{"formula": "Ge2CrWTe6", "case": "2D form", "xc": "PET-OMat-S (machine-learned potential)", "enthalpy of formation [eV per atom]": 0.0}
{"formula": "MoW3Se2Te6", "case": "2D form", "xc": "PW91+SOC", "remark": "doubtful: it includes the strain energy of another functional's geometry", "enthalpy of formation [eV per atom]": -0.2}
{"formula": "ordered Ga0.5Al0.5As", "sg": "P3m1, No. 156", "xc": "DFT (PBEsol)", "enthalpy of formation [eV per atom]": -0.4}
{"formula": "Bi3SbS2TeSe3", "sg": "Cm, No. 8", "xc": "optB88-vdW", "enthalpy of formation [eV per atom]": -0.4}